Within LC-ωPBE, W substituting for In in chalcopyrite AgInSe2 in I-42d (1 in 8) is found to have a computed E_LUMO − E_HOMO of 4.868 eV.
Within r²SCANh, CaCuW2O8 in P-1 is found to have a computed E_LUMO − E_HOMO of 2.405 eV and a largest local spin magnetic moment μ_spin of 0.736 Bohr magnetons.
Within PBEsol, a Hg-for-Ga substitution (Hg_Ga) (next to 2 P and 2 Sb) in In3Ga2P3Sb2 in Cm (1 of 6 replaced) is found to have a computed E_LUMO − E_HOMO of 0.000 eV.
A Mo-for-Cu substitution (Mo_Cu) in 3R-copper gallium oxide (x_Mo = 14.3%) was studied in r2SCAN, where its computed E_LUMO − E_HOMO equals 0.122 eV.